Calculated properties

Al4Au3SnY2 in P-4m2, tetragonal by optB88-vdW → D(E) averaged from about 0.4 eV below to about 0.4 eV above EF 0.324 states/eV per atom
Ge2HfN8Si3 in C2/m, monoclinic, In-for-Si substitution (6-fold site), substitution level 1/6 by GGA-PBEsol → energy of substitution 4.4 eV
Ti3NbRu4 in P4/mmm, neutral B interstitial, 32-atom cell by GGA-PBEsol → D(E) averaged from about 0.4 eV below to about 0.4 eV above EF 0.436 states/eV per atom
SrTiF6 in R-3m by r2SCAN+D3(BJ)-ATM → atomic volume 13 Å³ per atom
Mo2Nb2S3Se5 in P3m1, trigonal by GFN1-xTB (tight binding) → D(E) averaged from about 0.4 eV below to about 0.4 eV above EF 0.557 states/eV per atom
AgCu4Ge3La2 in P-4m2, tetragonal, neutral Ge vacancy defect (5-fold site), simulation box of 30 atoms by r²SCAN → average outward relaxation of the first-neighbor shell around the defect -0.448 angstrom, largest host-atom relaxation distance 2.612 angstrom
Cu5Sc in P6/mmm, hexagonal by GGA-PBEsol → formation enthalpy -0.1 eV atom⁻¹
Cd4Se7TeZn4 in P3m1, trigonal, neutral Se vacancy defect (site 6 of 7), simulation box of 48 atoms by HSEsol → calculated maximum gap around the Fermi energy 0.739 eV, calculated gap between the highest occupied and lowest unoccupied levels 0.739 eV